{"compound": "a-InGaZnO4 (cooling rate 3 K/ps)", "system": "Ga atom (bonded to 4 O; 3.49 Å from the defect) at an O vacancy (charge +2; the missing O was bonded to 3 In; nearest metals In at 2.2 Å, In at 2.3 Å, In at 2.4 Å, Zn at 2.8 Å and Ga at 3.4 Å)", "method": "LAK on r2SCAN geometries", "remark": "such values missed their lab check; a learned potential made the glass; includes a lasting rearrangement of the glass; the sign means little, as η is near 1", "quadrupole coupling C_Q of ⁷¹Ga [MHz]": 10.9}
{"compound": "a-GaZnO (Ga:Zn = 5:1)", "system": "Ga atom (bonded to 4 O at 1.82 to 1.86 Å) (the 2nd highest in coupling of 3 such), quenched, defect-free, sample ID 1", "method": "LAK on r2SCAN geometries", "remark": "such values missed their lab check; a learned potential made the glass", "quadrupole coupling C_Q of ⁷¹Ga [MHz]": 7.6}
{"compound": "amorphous Ga2O3", "system": "Ga atom (bonded to 5 O at 1.87 to 2.16 Å), defect-free, quenched sample 1", "method": "r2SCAN with semicore states", "remark": "such values missed their lab check; a learned potential made the glass; the sign means little, as η is near 1", "quadrupole coupling C_Q of ⁷¹Ga [MHz]": 19.0}
{"compound": "amorphous indium gallium zinc oxide with an atomic ratio of In:Ga:Zn = 1:3:6", "system": "Ga atom (bonded to 4 O; 2.78 Å from the defect) at interstitial H (charge +1; as a hydroxyl; nearest metals Zn at 2.5 Å, Zn at 2.7 Å, In at 2.7 Å, Zn at 2.7 Å and Ga at 2.8 Å)", "method": "r²SCAN", "remark": "such values missed their lab check; a learned potential made the glass; includes a lasting rearrangement of the glass", "quadrupole coupling C_Q of ⁷¹Ga [MHz]": 21.6, "field-gradient asymmetry η": 0.84}
{"compound": "amorphous indium gallium zinc oxide with an atomic ratio of In:Ga:Zn = 1:4:1", "system": "Ga atom (bonded to 5 O; 3.45 Å from the defect) at an O vacancy (charge +2; the missing O was bonded to 1 In and 2 Ga; nearest metals In at 2.2 Å, Ga at 2.7 Å, Ga at 2.8 Å, In at 3.3 Å and Ga at 3.5 Å)", "method": "r²SCAN", "remark": "such values missed their lab check; a learned potential made the glass", "quadrupole coupling C_Q of ⁷¹Ga [MHz]": 15.7, "field-gradient asymmetry η": 0.40}
{"compound": "amorphous indium gallium zinc oxide with an atomic ratio of In:Ga:Zn = 2:2:1", "system": "Ga atom (bonded to 5 O; 3.67 Å from the defect) at interstitial H (charge -1; as H on metal; nearest metals Ga at 1.6 Å, In at 2.7 Å, Zn at 2.8 Å, In at 3.1 Å and Ga at 3.5 Å)", "method": "LAK on r2SCAN geometries", "remark": "such values missed their lab check; a learned potential made the glass; usually not the lowest form at this charge; includes a lasting rearrangement of the glass", "quadrupole coupling C_Q of ⁷¹Ga [MHz]": 11.4}
{"compound": "a-GaZnO (Ga:Zn = 1:1)", "system": "Ga atom (bonded to 4 O; 3.85 Å from the defect) at interstitial H (charge -1; as H on metal; nearest metals Ga at 1.6 Å, Ga at 2.2 Å, Ga at 3.0 Å, Zn at 3.1 Å and Zn at 3.3 Å)", "method": "HSE06 on r2SCAN geometries", "remark": "such values missed their lab check; a learned potential made the glass; usually not the lowest form at this charge", "quadrupole coupling C_Q of ⁷¹Ga [MHz]": -7.5}
{"compound": "amorphous indium gallium zinc oxide with an atomic ratio of In:Ga:Zn = 3:1:1", "system": "Ga atom (bonded to 4 O at 1.79 to 1.90 Å) (the lower in coupling of 2 such), quenched, defect-free, sample ID 4", "method": "r²SCAN", "remark": "such values missed their lab check; a learned potential made the glass", "quadrupole coupling C_Q of ⁷¹Ga [MHz]": 17.5, "field-gradient asymmetry η": 0.68}
{"compound": "amorphous In-Ga-Zn oxide (In:Ga:Zn = 2:3:1)", "system": "Ga atom (bonded to 4 O; 3.94 Å from the defect) at interstitial H (charge +1; as a hydroxyl; nearest metals Ga at 2.4 Å, In at 2.4 Å, Zn at 2.5 Å, Ga at 2.6 Å and Ga at 2.9 Å)", "method": "r²SCAN", "remark": "such values missed their lab check; a learned potential made the glass", "quadrupole coupling C_Q of ⁷¹Ga [MHz]": -14.3, "field-gradient asymmetry η": 0.27}
{"compound": "a-InGaO (In:Ga = 1:1)", "system": "Ga atom (bonded to 4 O; to 5 O without the defect; 2.27 Å from the defect) at an O vacancy holding two H (charge +2; as one H on metal and a hydroxyl; the missing O was bonded to 1 In and 2 Ga; nearest metals In at 2.0 Å, Ga at 2.2 Å, Ga at 2.2 Å, Ga at 3.2 Å and In at 3.3 Å)", "method": "LAK on r2SCAN geometries", "remark": "such values missed their lab check; a learned potential made the glass; the structure isn't a minimum in HSE06", "quadrupole coupling C_Q of ⁷¹Ga [MHz]": 18.6}
{"compound": "amorphous indium gallium zinc oxide with an atomic ratio of In:Ga:Zn = 2:1:1", "system": "Ga atom (bonded to 4 O; 3.39 Å from the defect) at interstitial H (charge +1; as a hydroxyl; nearest metals Zn at 2.4 Å, Ga at 2.5 Å, In at 2.7 Å, Zn at 2.8 Å and Ga at 3.1 Å)", "method": "r²SCAN", "remark": "such values missed their lab check; a learned potential made the glass", "quadrupole coupling C_Q of ⁷¹Ga [MHz]": 23.2, "field-gradient asymmetry η": 0.65}
{"compound": "a-InGaO (In:Ga = 3:1)", "system": "Ga atom (bonded to 4 O; 2.39 Å from the defect) at interstitial H (charge -1; as H on metal; nearest metals In at 1.8 Å, In at 2.0 Å, Ga at 2.4 Å, In at 2.9 Å and In at 3.5 Å)", "method": "r²SCAN", "remark": "such values missed their lab check; a learned potential made the glass; usually not the lowest form at this charge; includes a lasting rearrangement of the glass", "quadrupole coupling C_Q of ⁷¹Ga [MHz]": -13.0, "field-gradient asymmetry η": 0.79}